ordered Hg<sub>0.4</sub>Cd<sub>0.6</sub>Se<sub>0.2</sub>S<sub>0.8</sub> (space group Cm) by r2SCAN+rVV10 -> volume 25.9 Å³ per atom
TlEr<sub>3</sub>Te<sub>2</sub> (space group Immm) by r2SCAN+rVV10 -> volume 28.2 Å³ per atom